DFT results

Calculations on KLaSn2O6 in P4/mmm with r2SCAN+rVV10 yield a me* of 0.23 m₀.

With mBJ, we obtain for SnO2 in P6_222, no. 180 a me* of 0.47 m₀. In experiments on SnO2 (P42/mnm), the electron mass is 0.3 m_e (density-of-states).

With PW91, we obtain for ScCuF4 in R-3m, no. 166 a me* of 0.62 m₀.

Calculations on BaSrNBr in R3m, no. 160 (under uniaxial strain of +1.2% in the [0001] direction) with GGA-PBEsol yield a me* of 0.59 m₀.

Calculations on WMoO6 in P4cc (+0.5% biaxial strain in the (001) plane) with GGA-PBEsol (remark: doubtful: the result may have an error that comes from the set-up or the analysis) yield a me* of 0.24 m₀.

Calculations on cotunnite (PbCl2) in Pnma, no. 62 (under biaxial strain of +4.5% in the (001) plane) with GGA-PBEsol (remark: doubtful) yield a me* of 1.00 m₀.

Calculations on A-type Y2O3 in P-3m1 (+1% biaxial strain in the (0001) plane, other dimensions held) with GGA-PBE yield a me* of 0.80 m₀.

With GGA-PBEsol, we obtain for a sheet of Bi2Sb2SeTe5 a me* of 0.09 m₀.